bare α-Al2O3(0001), surface Al atom (bonded to 6 O; 0.7 Å below the adsorbate-free surface's top heavy atom) beside reacted SiCl4 (split into Cl3Si (on Al and O) and Cl (on Al)), coverage 0.73 per nm² / PBEsol ΔSCF on r2SCAN+rVV10 geometries (remark: its lab check passed, but had no case like this; its calibration, in a metal, may not carry over; other products may be lower) / BE(Al 2p3/2) relative to E_vac of the surface prior to adsorption (single-line experimental calibration): 78.65 eV